First-principles data

Formula & Space group & System & Theory & Remark & Calculated E_g^dir [eV] & experimental value \\
\hline
Li2TaNbO6 & R3 & +1.6% uniaxial strain along [0001] & HSE06@PBE & - & 5.460 & - \\
orthorhombic GeSi4Sn & Imm2 & -2.25% equibiaxial strain in (001), other strain components zero & DFT-LDA & doubtful: the gap is so narrow that the bands may be crossed or inverted & 0.207 & - \\
monoclinic GeN4Sn2 & Pm & - & HSE06@PBE & - & 1.678 & - \\
rhombohedral MoNa2O6Si & R-3 & - & HSE & - & 2.774 & - \\
tetragonal hafnium zirconate & P-4m2 & +2% equibiaxial strain in (001), other strain components zero & HSE06@PBE & - & 6.064 & - \\
diamond (carbon) & - & biaxial ε_∥ = +1.2%, (001) plane & vdW-DF-cx & - & 5.262 & unstrained C (diamond, Fd-3m): smallest direct gap = 7.12 eV (natural diamond, onset of direct absorption, optical absorption) \\
hexagonal C3PbSi2 & P6_3mc & - & HSE06@PBE & - & 2.032 & - \\
cubic strontium titanium oxide & Pm-3m & - & GGA-PBE & - & 2.200 & smallest direct gap = 3.75 eV (cubic perovskite) \\
GeSi5N8 & Pm & -1% uniaxial strain along [010] & HSE06@PBE & - & 5.890 & - \\
orthorhombic Ag3LiS2 & Ibam & under uniaxial strain of +0.75% in the [100] direction & GGA-PBEsol & - & 1.390 & - \\
SnGeSeTe & Pmn21 & +0.75% uniaxial strain along [100] & HSE06@PBE & - & 0.862 & - \\
α-magnesium sulphate & - & under uniaxial strain of +2.4% in the [010] direction, other dimensions fixed & GGA-PBEsol & - & 5.551 & - \\